DFT results

We ran r2SCAN+rVV10 on the reaction HF(g) → F(surface) + 1/2 H2(g) on Ge(100)-p(2×2) + 12.5 F/nm², adsorbed on the bare buckled-dimer surface (1.28 nm² cell) (remark: this method missed its lab check on metals; a rebuilt layer, which a real surface needn't reach) and found that its mean reaction energy between zero coverage and this coverage is -0.79 eV.

When the reaction OH(surface) + HCl(g) → Cl(surface) + H2O(g) on Cl-exchanged OH,H-co-terminated Si(100)-(2×1) (one OH and one H per dimer, every OH on the same side of the row) with 0.8 OH per nm² converted to Cl (1.18 nm² cell) is calculated with RPBE//r2SCAN+rVV10 (remark: r2SCAN+rVV10 missed its lab check on metals), the mean reaction energy between zero coverage and this coverage is -0.19 eV.

When the reaction H(g) → H(surface) on initially bare Al(110), after adsorbing 26.7 H per nm² (0.90 nm² cell) is calculated with rev-vdW-DF2//r2SCAN+rVV10 (remark: r2SCAN+rVV10 missed its lab check; a rebuilt layer, which a real surface needn't reach), the mean reaction energy between zero coverage and this coverage is -2.45 eV.

When the reaction H2S(g) → S(surface) + H2(g) on S/Mo(100) with 15.2 S atoms nm⁻² adsorbed on the originally clean surface (0.79 nm² cell) is calculated with r2SCAN+rVV10 (remark: this method missed its lab check; a rebuilt layer, which a real surface needn't reach; r2SCAN+rVV10's magnetism here may be an artefact), the mean reaction energy between zero coverage and this coverage is -2.18 eV.

When the reaction OH(surface) + HBr(g) → Br(surface) + H2O(g) on a-HfO₂ surface after ligand exchange of 3.3 OH/nm² by Br, starting from 6.7 OH/nm² (1.20 nm² cell) is calculated with HSE06//r2SCAN+rVV10 (remark: not checked against measurements; a rebuilt layer, which a real surface needn't reach; one patch of a glass that a learned potential made), the mean reaction energy between zero coverage and this coverage is -0.43 eV and the avg. reaction energy, initial coverage 1.7 nm⁻², final coverage as stated is -0.27 eV.

When the reaction 1/2 F2(g) → F(surface) on initially clean RuAl(110) after adsorption of 1.0 F atoms per nm² (1.00 nm² cell) is calculated with r2SCAN+rVV10 (remark: this method missed its lab check; r2SCAN+rVV10's magnetism here may be an artefact), the mean reaction energy between zero coverage and this coverage is -3.77 eV.

We ran HSE06//r2SCAN+rVV10 on the reaction H2O(g) → O(surface) + H2(g) on initially bare diamond(100), with symmetric dimers (2×1), after adsorbing 1.0 O per nm² (1.01 nm² cell) (remark: r2SCAN+rVV10 missed its lab check on metals; r2SCAN+rVV10's magnetism here may be an artefact) and found that its mean reaction energy between zero coverage and this coverage is 0.33 eV.

When the reaction 1/2 Cl2(g) → Cl(surface) on initially bare Ir(111), after adsorbing 1.3 Cl per nm² (0.76 nm² cell) is calculated with RPBE//r2SCAN+rVV10 (remark: r2SCAN+rVV10 missed its lab check), the mean reaction energy between zero coverage and this coverage is -1.25 eV.